crystal  symmetry  system  method  remark  result
monoclinic HfO2  P21/c  La on Hf's site next to Zr on Hf's site, net spin 3 μB at charge +2 and 2 μB at charge +1  DD-r2SCAN  -  ΔQ (+2/+1) 3.51 amu^½ Å; largest shift in atomic position between the relaxed +2 and +1 charge states 0.15 Å
ZnO  -  complex formed by a substitutional Na impurity at the Zn site and a vacant O site, net spin moment: 1 μB for charge 0, 0 μB for charge -1  DFT-HSE06  one charge is never the lowest (negative U)  ΔQ (0/-1) 5.31 amu^½ Å; largest shift in atomic position between the relaxed 0 and -1 charge states 0.39 Å
HfZrO4  Pc  Al on Hf's site, net spin 1 μB at charge 0 and 0 μB at charge -1  DD-r2SCAN  the same atoms are lower as another defect  ΔQ (0/-1) 3.23 amu^½ Å; largest shift in atomic position between the relaxed 0 and -1 charge states 0.22 Å
corundum (Al2O3)  -  Fe at an interstitial site, net spin moment: 1 μB for charge +3, 0 μB for charge +2  HISS  the spin is unsure  ΔQ (+3/+2) 1.07 amu^½ Å; largest shift in atomic position between the relaxed +3 and +2 charge states 0.08 Å
Si  -  complex formed by C on a lattice site and Pt on a lattice site, net spin moment: 0 μB for charge 0, 1 μB for charge -1  DD-r2SCAN  -  ΔQ (0/-1) 1.36 amu^½ Å; largest shift in atomic position between the relaxed 0 and -1 charge states 0.08 Å
vacant O site near the amorphous SiO2/monolayer MoS2 interface  -  z = 7.5 Å into a-SiO2 (z = 0 at interface 1), bonding neighbors: 2 Si  HSE06+D3(BJ)  one site in one model; one charge is only metastable; includes a wider rearrangement of the stack; not converged with the cell's size; this method missed its lab check; includes rebonding  ΔQ (+2/0) 25.1 amu^½ Å
beta-Ga2O3  C2/m  complex formed by a substitutional C impurity at the O site and H at an interstitial site, O site, CN = 3 (Ga), d_avg = 1.91 Å, M = 0 μB (q = +3), 1 μB (q = +2), metastable at q = +3  DD-r2SCAN  it has rearranged away from the named sites; one charge is never the lowest (negative U)  ΔQ (+3/+2) 3.51 amu^½ Å; largest shift in atomic position between the relaxed +3 and +2 charge states 0.31 Å
silicon vacancy close to the Si(111)/SiO2 interface  -  site with 4 bonded Si neighbours, 1.9 Å into Si from interface 1  DFT-HSE06  one site in one model; a nearby site is lower; a lower state of another sort isn't counted; the carrier is trapped on other atoms nearby; this method missed its lab check; includes rebonding  ΔQ (0/-2) 11.3 amu^½ Å